Simulation summary

Crystal, System, Functional, Remark, Oxygen-17 quadrupolar coupling C_Q [MHz]
amorphous InGaZnO4 of low density (5.24 g/cm³), "O atom (bonded to 2 In and 2 Zn at 1.92 to 2.42 Å), defect-free, quenched sample 1", LAK on r²SCAN geometries, such values missed their lab check; a learned potential made the glass, -2.89